DFT results

Q: What does DD-PBE0 on HSE06 geometries give for a Co interstitial (Co$_{\mathrm{i}}$) in zinc-blende Si$_{0.5}$Ge$_{0.5}$ (an ordered alloy, charge 0, spin 3/2, about Td symmetry)?
A: The total spin population on the Co atoms is 1.76 electrons, the total spin population on the Ge atoms is 0.35 electrons and the total spin population on the Si atoms is 0.89 electrons.